Calculated properties

Cs2PoBr2Cl4 [I4/mmm] by r²SCAN+rVV10 → magnitude of the Cl quadrupole coupling constant 27.5 MHz, highest ν$_{NQR}$(Cl) 13.8 MHz
tetragonal Ti$_2$HfScAs$_2$ [#107] by r2SCAN meta-GGA → magnitude of the Hf quadrupole coupling constant 1327 MHz, highest ν$_{NQR}$(Hf) 284 MHz, principal EFG component V$_{zz}$ at the Ti site -2.48 ×10²¹ V/m², electric field gradient asymmetry η at the titanium nucleus 0.64, magnitude of the Ti quadrupole coupling constant 14.8 MHz, highest ν$_{NQR}$(Ti) 3.04 MHz
monoclinic InCoF$_5$ [#15] by r²SCAN+U → magnitude of the In quadrupole coupling constant 195 MHz, highest ν$_{NQR}$(In) 31.8 MHz
tetragonal Cu$_4$Zr$_3$Mg [#139] by r2SCAN meta-GGA → magnitude of the Cu quadrupole coupling constant 6.01 MHz, highest ν$_{NQR}$(Cu) 3.01 MHz
tetragonal PdCo$_2$Nb$_8$Sb$_4$ [#121] by r2SCAN meta-GGA → magnitude of the Co quadrupole coupling constant 8.93 MHz, highest ν$_{NQR}$(Co) 1.81 MHz, principal EFG component V$_{zz}$ at the Pd site -0.75 ×10²¹ V/m², electric field gradient asymmetry η at the palladium nucleus 0.05, magnitude of the Pd quadrupole coupling constant 12.0 MHz, highest ν$_{NQR}$(Pd) 3.61 MHz
cubic Sn$_2$Pd$_6$Sr$_3$ [#229] by r2SCAN meta-GGA → magnitude of the Pd quadrupole coupling constant 121 MHz, highest ν$_{NQR}$(Pd) 32.7 MHz, principal EFG component V$_{zz}$ at the Sn site 8.68 ×10²¹ V/m², electric field gradient asymmetry η at the tin nucleus 0.00
orthorhombic AlBa$_2$SbSe$_5$ [#36] by r²SCAN+rVV10 → magnitude of the Sb quadrupole coupling constant 176 MHz, highest ν$_{NQR}$(Sb) 52.9 MHz
NaBaNbS4 [P21/c] by r²SCAN+rVV10 → magnitude of the Ba quadrupole coupling constant 31.7 MHz, highest ν$_{NQR}$(Ba) 16.8 MHz, principal EFG component V$_{zz}$ at the Nb site -2.09 ×10²¹ V/m², electric field gradient asymmetry η at the niobium nucleus 0.92, magnitude of the Nb quadrupole coupling constant 16.2 MHz, highest ν$_{NQR}$(Nb) 2.50 MHz